Simulation summary

pristine Ru(0001), reaction SiH3(NiPr2) → SiH3* + NiPr2* (SiH3(NiPr2) = (diisopropylamino)silane), 1.01 nm² supercell
functional: RPBE//r²SCAN+rVV10
remark: r2SCAN+rVV10 missed its lab check on barriers
TS energy relative to separated reactants: -0.21 eV